| Compound | Space group | System | Method | Remark | Result | lab value |
|---|---|---|---|---|---|---|
| dissociation of adsorbed SiH3Cl into SiH2Cl* and H* on the Ru/Si-terminated (110) surface of CsCl-type RuSi at a Cl precoverage of 7.2 nm⁻² | - | 0.97 nm² cell | RPBE//rev-vdW-DF2 | the layer rearranges into a higher form than its reference, and a lower one may exist; the surface itself rearranges; the reactant is unbound in this method, so this means little | activation barrier from the adsorbed reactant 0.33 eV | - |
| Co (30-34) surface | P63/mmc, hexagonal | unreconstructed, terrace ending in a close pair of planes, vicinal to (10-11), second lowest-energy edge termination in PBEsol, whose least coordinated atom is Co with 7 neighbours | LDA on rescaled PBEsol geometries | not checked against measurements | work function 5.12 eV | Co (phase not stated): work function = 5 eV (clean surface in vacuum) |
| elementary step TiI4* + SiCl3* → TiI3* + SiCl3I* on Si/Ti-terminated Ti5Si3(0001) | - | - | harmonic transition-state theory on optB88-vdW//rev-vdW-DF2 | the same calculation in rev-vdW-DF2 missed its lab check on barriers; the program warned about an electronic state; the barrier may be too low, as DFT didn't follow the whole path | log10 of the forward rate constant in s⁻¹ (200 °C, per site at unit coverages) -3.5; log10 of the forward rate constant in s⁻¹ (300 °C, per site at unit coverages) -0.7; log10 of the forward rate constant in s⁻¹ (400 °C, per site at unit coverages) 1.2; log10 of the backward rate constant in s⁻¹ (300 °C, per site at unit coverages) 0.9 | - |
| a single In adatom at a B step (with a triangular microfacet) of Hf(0001) | - | - | transition-state theory on RPBE with PBEsol's prefactor | the same calculation in r2SCAN+rVV10 missed its lab check on barriers | rate per path of descending the step by a hop (25 °C) 2.3 s⁻¹; rate per path of descending the step by a hop (100 °C) 560 s⁻¹; rate per path of descending the step by a hop (250 °C) 290000 s⁻¹; rate per path of descending the step by a hop (400 °C) 9.3e+06 s⁻¹ | - |
| diamond cubic Si | Fd-3m | Rh on Si's site, charge -1 | DFT (r2SCAN) | rough, as its electronic state depends on the k-points; its structure depends on the supercell's size | displacement of Rh from the lattice site 0.26 Å | - |
| HfO2 (amorphous) on MoS2 (monolayer) | - | O atom (bonded to 1 H at 0.99 Å and 3 Hf at 2.27 to 2.29 Å; bonded to the added H; 5.0 Å into the amorphous HfO2 from the interface) at interstitial H (charge +1; 5.4 Å into the amorphous HfO2 from the interface) in a stack | HSE06 on HSE06+D3(BJ) geometries | one small model of the interface | intrinsic-atomic-orbital (IAO) charge of O (ground state) -0.77 e | - |
| zinc-blende BN | - | substitutional C impurity at the N site complexed with a substitutional C impurity at the N site (C(N)–C(N)), in its lowest form at each charge | hybrid DFT (HSE06) | not checked against measurements | relaxation volume (charge 0) 3.5 Å³; slope of the formation energy with tensile biaxial strain in the (001) plane (charge 0, minimum over orientations) -225 meV/%; slope of the formation energy with tensile biaxial strain in the (001) plane (charge 0, maximum over orientations) 41 meV/%; slope of the formation energy with tensile strain under uniaxial stress along [110] (charge 0, minimum over orientations) -113 meV/%; slope of the formation energy with tensile strain under uniaxial stress along [110] (charge 0, maximum over orientations) 143 meV/% | - |
| wurtzite Zn0.67Mg0.33O with S on 8.33% of the anion sites | - | stress-free, one quasi-random Zn32Mg16O44S4 cell | DFT (r2SCAN) | not checked against measurements | longitudinal sound speed along c at open circuit 6.79 km/s | - |
| gas-phase dissociation TeMe(OtBu)⁻ → Te(OtBu)⁻ + CH3 | - | - | ωB97M-V//ωB97X-D3(BJ) | not checked against measurements | dissociation energy at 0 K 0.94 eV | - |
| inward transport of phosphorus atoms at the (111)-oriented palladium surface | - | 1.7 P atoms/nm², from its most stable site up to 2.15 Å deep to that 2.15 to 4.3 Å deep | BEEF-vdW on rescaled rev-vdW-DF2 geometries | not checked against measurements | overall barrier (without zero-point energy) 2.80 eV | - |
| initially bare monoclinic HfO2(-111), then modified (O replaced by 2 Cl: 0.8 per nm²) | - | recoil ejection of HfCl from the surface, kick along the outward normal to the group HfCl as a whole with ligands that it shared with its neighbours, which has 5 Hf-O, 1 Hf-Cl and 1 Cl-Hf bonds to the surface and whose Hf lies 1.77 Å below the highest atom, 1.31 nm² cell at 0 K | DFT (r2SCAN) | - | mean Bader charge of the Cl bonded to it (before the kick) -0.70 e; mean Bader charge of the Hf bonded to it (before the kick) 2.59 e; mean Bader charge of the O bonded to it (before the kick) -1.30 e | - |
| Ge(110):H (1 H per top Ge) | - | etch step Cl2(g) → Cl (on a further Ge) + Cl (on the site's own Ge and its neighbour Ge), with the surface's Ge-Ge and Ge-Ge (the named bond) parted (the first reaction of Cl2 near the Ge-Ge chain bond of (*Ge)(*GeH)2GeCl), 1.36 nm² cell | r2SCAN+rVV10 | - | zero-point correction to the activation barrier (from the adsorbed state) -0.01 eV; zero-point correction to the transition-state energy (relative to the separated reactants) 0.01 eV; zero-point correction to the adsorption energy before reaction 0.02 eV; zero-point correction to the reaction energy (from the separated reactants to the product) 0.03 eV | - |
| Ti2N | P42/mnm | Bi on Ti's site | DFT (r2SCAN) | - | magnetic moment of Bi 0 μB; relaxation volume 11.1 Å³; shortest Bi-N distance 2.28 Å; shortest Bi-Ti distance 2.93 Å | - |
| Y/Cl co-doped ZrO2 (antipolar o-phase, Pbca, 6.25% Y on cation sites, 3.12% Cl on anion sites) | - | stress-free, one quasi-random Zr30Y2O62Cl2 cell | r2SCAN+rVV10 | - | mean Bader charge of Y 2.24 e; mean Bader charge of Zr 2.68 e; mean Bader charge of O -1.35 e; mean Bader charge of Cl -0.70 e | - |
| the aqueous cleavage of the Si-Ge bond of Si(OH)2-Ge on an edge of a ten-atom cage cut from silicon and capped with H, as on a (100) face, with Si elsewhere (a cluster model of SiGe) by F⁻ | - | 3 further explicit waters, etchant at 1 mol/L, associative path | LC-ωPBE-D3(BJ)/SMD//B3LYP-D4 | this method missed its lab check | Gibbs energy of the product complex relative to the separated reactants (25 °C) -31.3 kJ/mol | - |
| α-cristobalite SiO2(101) with 4.9 single silanols per nm² | - | band of the antisymmetric C-H stretch of CH3 bonded to N (mixed with the symmetric C-H stretch of CH3 bonded to C; 2 modes per cell) at the reacting site before the step O-Hf(NEtMe)(OH)2* + H2O → O-Hf(OH)3* + HNEtMe (earlier: Hf(NEtMe)4 binds at O-H and loses NEtMe as HNEtMe, then H2O replaces the grafted group's NEtMe with OH, releasing HNEtMe (twice)), 1.6 nm² cell | rev-vdW-DF2 | not checked against measurements | infrared intensity (per cell, field normal to the surface) 21 km/mol | - |